Computed values

Compound  Case  Functional  Distance between the Al-Al neighbours that the load stretches most (at 0% strain) [Å]  Largest inscribed sphere radius at 0% strain, with atoms treated as points [angstrom]
Hg substituting for Al at the Σ7 (321)[-111] symmetric tilt grain boundary in fcc Al  one Hg atom per 0.30 nm² of boundary, pulled along its normal at 0 K with the lateral lattice held, 52-site bicrystal 4.9 Å across at its narrowest with boundaries 14 Å apart, strain counted from the clean bicrystal's length  r2SCAN  2.79  2.3